Simulation summary

r²SCAN run on Hf9HgSn2 (space group P42/mmc, tetragonal) finished: work of adhesion to MgO(001) by r2SCAN = 0.72 J/m²
r²SCAN run on Co3Ni5 (space group P2/m, monoclinic) finished: work of adhesion to MgO(001) by r2SCAN = 0.77 J/m², wetting ratio with MgO(001) by r2SCAN = 0.14
r²SCAN run on Ta3N (space group C2/c) finished: work of adhesion to MgO(001) by r2SCAN = 1.21 J/m², wetting ratio with MgO(001) by r2SCAN = 0.22
r²SCAN run on CoNi (space group Pmma, orthorhombic), partner: MgO(001) finished: work of adhesion to MgO(001) by r2SCAN = 1.20 J/m², wetting ratio with MgO(001) by r2SCAN = 0.22
r²SCAN run on LaIrSiO (space group P4/nmm), partner: MgO(001) finished: work of adhesion to MgO(001) by r2SCAN = 1.13 J/m²
r²SCAN run on LaPt3 (space group Pm-3m, cubic), partner: MgO(001) finished: work of adhesion to MgO(001) by r2SCAN = 0.49 J/m², wetting ratio with MgO(001) by r2SCAN = 0.25, energy of the interface with MgO(001) by r2SCAN = 1.60 J/m²
r²SCAN run on YRu2Si2 (space group I4/mmm, tetragonal), partner: MgO(001) finished: work of adhesion to MgO(001) by r2SCAN = 1.00 J/m², wetting ratio with MgO(001) by r2SCAN = 0.30
r²SCAN run on Ti5C2N (space group R-3m, rhombohedral), partner: MgO(001) finished: work of adhesion to MgO(001) by r2SCAN = 1.96 J/m², wetting ratio with MgO(001) by r2SCAN = 0.52, energy of the interface with MgO(001) by r2SCAN = 1.02 J/m²